DFT results

ClF3 adsorbed on bare bixbyite In2O3(111), coverage 0.56 per nm², intact / r²SCAN+rVV10 (remark: partly dissociated, with a bond stretched by over 18%; at best metastable, as a reacted form is lower in r2SCAN+rVV10) / Bader net charge on the adsorbed molecule or its fragments -0.42 e / adsorption-induced vacuum level shift 0.54 eV
Al(CH3CH(CH2)CH3)Cp adsorbed on Al/Rh-terminated RhAl(110) / rev-vdW-DF2 / net adsorbate charge (Bader partitioning of the electron density) 0.22 e / ΔΦ (after minus before adsorption) at one adsorbate per 1.77 nm² -0.57 eV / highest-frequency harmonic mode of the adsorbate 3090 cm^-1
ZrBr2 adsorbed on Si-terminated ZrSi2(021) (axes c < a < b) / rev-vdW-DF2 / net adsorbate charge (Bader partitioning of the electron density) 0.41 e / ΔΦ (after minus before adsorption) at one adsorbate per 0.92 nm² 0.33 eV / highest-frequency harmonic mode of the adsorbate 274 cm^-1
SiH$_{4}$ adsorbate on dimerized Si$_{0.5}$Ge$_{0.5}$(100), 2×1 reconstruction, every dimer atom carrying exactly one H, molecular adsorbate, areal density 0.82 nm⁻² / r²SCAN+rVV10 (remark: one random arrangement of the alloy) / Bader net charge on the adsorbed molecule or its fragments -0.01 e / adsorption-induced vacuum level shift -0.01 eV
ZnMe2 adsorbed on hydroxylated monoclinic ZrO2(-111), with 4.5 bridging OH per nm², molecular adsorbate, areal density 0.75 nm⁻² / r²SCAN+rVV10 (remark: a bond of the surface opens) / Bader net charge on the adsorbed molecule or its fragments 0.00 e / adsorption-induced vacuum level shift 0.09 eV
MoCp(CO)2 adsorbed on Mo(110) / rev-vdW-DF2 / net adsorbate charge (Bader partitioning of the electron density) -1.89 e / ΔΦ (after minus before adsorption) at one adsorbate per 1.75 nm² -0.43 eV / highest-frequency harmonic mode of the adsorbate 3157 cm^-1
iPrOH adsorbed on bare W(110), molecular adsorbate, areal density 0.88 nm⁻² / r²SCAN+rVV10 / Bader net charge on the adsorbed molecule or its fragments 0.00 e / adsorbate-induced work function change -1.10 eV
H adatom on Rh(111) precovered with 2.0 CN per nm², surface cell area 1.01 nm² / rev-vdW-DF2 / net adsorbate charge (Bader partitioning of the electron density) -0.14 e / change in work function due to adsorption 0.01 eV / highest-frequency harmonic mode of the adsorbate 1100 cm^-1
CH$_{4}$/β-Si$_{3}$N$_{4}$(0001) adsorption system with site densities of 6.0 per nm² for OH and 6.0 per nm² for NH, molecular adsorbate, areal density 0.67 nm⁻² / r²SCAN+rVV10 (remark: the surface is metastable, as it has a lower form) / Bader net charge on the adsorbed molecule or its fragments 0.01 e / adsorption-induced vacuum level shift -0.08 eV
benzaldehyde adsorbed on 4H-SiC(0001), with one OH on each top Si atom, molecular adsorbate, areal density 1.02 nm⁻² / r²SCAN+rVV10 (remark: an idealized termination) / Bader net charge on the adsorbed molecule or its fragments 0.03 e / adsorption-induced vacuum level shift -0.20 eV
RuO$_{4}$ on wurtzite-type ZnO(10$\bar{1}$0) bearing 3.0 singly coordinated OH, 3.0 bridging OH and 3.0 molecular H$_{2}$O per nm², molecular adsorbate, areal density 0.75 nm⁻² / r²SCAN+rVV10 / Bader net charge on the adsorbed molecule or its fragments -0.08 e / adsorption-induced vacuum level shift 0.10 eV
SiH$_{2}$Cl$_{2}$ on an isolated monolayer of WSe$_{2}$, molecular adsorbate, areal density 0.66 nm⁻² / r²SCAN+rVV10 / Bader net charge on the adsorbed molecule or its fragments -0.01 e / adsorption-induced vacuum level shift -0.10 eV
Co(CO)$_{3}$(NO) on the CO-modified CoSi$_{2}$(111) slab (silicon termination, initial CO surface density 3.6 per nm²), surface cell area 1.12 nm² / rev-vdW-DF2 / net adsorbate charge (Bader partitioning of the electron density) -0.04 e / change in work function due to adsorption -0.09 eV / highest-frequency harmonic mode of the adsorbate 2073 cm^-1
O$_{2}$/r-SnO$_{2}$(110) (clean), molecular adsorbate, areal density 0.78 nm⁻² / r²SCAN+rVV10 / Bader net charge on the adsorbed molecule or its fragments 0.00 e / adsorption-induced vacuum level shift -0.23 eV / adsorbate spin magnetic moment from Hirshfeld partitioning (absolute value) 1.92 μ_B
Si(100)-(2×1) with one H on each dimer atom and adsorbed SiH$_{2}$I$_{2}$, molecular adsorbate, areal density 0.85 nm⁻² / r²SCAN+rVV10 / Bader net charge on the adsorbed molecule or its fragments 0.01 e / adsorption-induced vacuum level shift 0.11 eV
NH2NH adsorbed on Ru(0001) precovered with 0.6 cymene per nm², 1.59 nm² cell, cymene: p-cymene / rev-vdW-DF2 / net adsorbate charge (Bader partitioning of the electron density) -0.29 e / change in work function due to adsorption -0.46 eV / highest-frequency harmonic mode of the adsorbate 3349 cm^-1
NEt3 adsorbed on bare θ-TaN(0001), ending in Ta, molecular adsorbate, areal density 1.12 nm⁻² / r²SCAN+rVV10 (remark: the surface is metastable, as it has a lower form) / Bader net charge on the adsorbed molecule or its fragments -0.17 e / adsorbate-induced work function change -1.88 eV
PH$_{3}$/C54-TiSi$_{2}$(001), clean surface, molecular adsorbate, areal density 0.64 nm⁻² / r²SCAN+rVV10 (remark: the thin slab distorts; the surface is metastable, as it has a lower form; at best metastable, as a reacted form is lower in r2SCAN+rVV10) / Bader net charge on the adsorbed molecule or its fragments -0.05 e / adsorbate-induced work function change -0.29 eV
Al(CH3)2Cl/Pd(111) (clean surface), molecular adsorbate, areal density 0.95 nm⁻² / r²SCAN+rVV10 (remark: partly dissociated, with a bond stretched by over 18%) / Bader net charge on the adsorbed molecule or its fragments 0.60 e / adsorbate-induced work function change -0.29 eV
SiClF$_{2}$(ads) on TaSi$_{2}$(10$\bar{1}$2) with Si termination / rev-vdW-DF2 / net adsorbate charge (Bader partitioning of the electron density) -0.43 e / ΔΦ (after minus before adsorption) at one adsorbate per 1.53 nm² 0.58 eV / highest-frequency harmonic mode of the adsorbate 831 cm^-1
HfCl$_{4}$ on the bare (0001) facet of hexagonal La$_{2}$O$_{3}$, molecular adsorbate, areal density 0.83 nm⁻² / r²SCAN+rVV10 / Bader net charge on the adsorbed molecule or its fragments -0.31 e / adsorption-induced vacuum level shift 0.97 eV
atomic F adsorbed on bare GaN(10-10), coverage 1.01 per nm² / r²SCAN+rVV10 / Bader net charge on the adsorbed molecule or its fragments -0.75 e / adsorption-induced vacuum level shift 0.61 eV / adsorbate spin magnetic moment from Hirshfeld partitioning (absolute value) 0.01 μ_B
SiHCH$_{2}$CHCH$_{2}$ on Ni/Si-terminated NiSi(111) / rev-vdW-DF2 (remark: the surface itself rearranges) / net adsorbate charge (Bader partitioning of the electron density) -1.00 e / ΔΦ (after minus before adsorption) at one adsorbate per 1.16 nm² -0.41 eV / highest-frequency harmonic mode of the adsorbate 2989 cm^-1
SiCl2CH3 adsorbed on Ni(111) / rev-vdW-DF2 / net adsorbate charge (Bader partitioning of the electron density) 0.00 e / ΔΦ (after minus before adsorption) at one adsorbate per 0.85 nm² -0.49 eV / highest-frequency harmonic mode of the adsorbate 3033 cm^-1
Ir(CH3C(O)CHC(CH2)O)(acac)2 adsorbed on Al/Ir-terminated IrAl(110), acac: acetylacetonate / rev-vdW-DF2 / net adsorbate charge (Bader partitioning of the electron density) -2.80 e / ΔΦ (after minus before adsorption) at one adsorbate per 1.79 nm² -1.00 eV / highest-frequency harmonic mode of the adsorbate 3096 cm^-1
NH$_{3}$ on the fully Ge–H terminated Ge(110) surface, molecular adsorbate, areal density 0.74 nm⁻² / r²SCAN+rVV10 / Bader net charge on the adsorbed molecule or its fragments 0.01 e / adsorption-induced vacuum level shift -0.36 eV
W(NtBu)2(NMe2)2 adsorbed on α-cristobalite SiO2(101) with 2.4 OSiMe3 and 2.4 OH per nm², molecular adsorbate, areal density 0.61 nm⁻² / r²SCAN+rVV10 (remark: one of several forms of this termination) / Bader net charge on the adsorbed molecule or its fragments 0.02 e / adsorption-induced vacuum level shift 0.07 eV
Ru(acac) adsorbed on Ru/Si-terminated CsCl-type RuSi(110), acac: acetylacetonate / rev-vdW-DF2 / net adsorbate charge (Bader partitioning of the electron density) -0.43 e / ΔΦ (after minus before adsorption) at one adsorbate per 0.97 nm² -1.32 eV / highest-frequency harmonic mode of the adsorbate 3112 cm^-1
CF$_{4}$ on an a-HfO$_{2}$ surface with an OH density of 6.7 nm⁻², molecular adsorbate, areal density 0.84 nm⁻² / r²SCAN+rVV10 (remark: one small patch, and a learned potential made the glass) / Bader net charge on the adsorbed molecule or its fragments -0.04 e / adsorption-induced vacuum level shift -0.05 eV
aniline adsorbed on diamond(100)-(2×1), with one H on each dimer atom, molecular adsorbate, areal density 0.99 nm⁻² / r²SCAN+rVV10 / Bader net charge on the adsorbed molecule or its fragments 0.01 e / adsorption-induced vacuum level shift 0.28 eV
GaMe3 adsorbed on fluorinated bixbyite Y2O3(111), with 3.1 bridging F per nm², molecular adsorbate, areal density 0.52 nm⁻² / r²SCAN+rVV10 / Bader net charge on the adsorbed molecule or its fragments -0.11 e / adsorption-induced vacuum level shift 0.17 eV
SiHF$_{2}$* on Ir(211) / rev-vdW-DF2 / net adsorbate charge (Bader partitioning of the electron density) 0.37 e / ΔΦ (after minus before adsorption) at one adsorbate per 1.09 nm² 0.26 eV / highest-frequency harmonic mode of the adsorbate 2128 cm^-1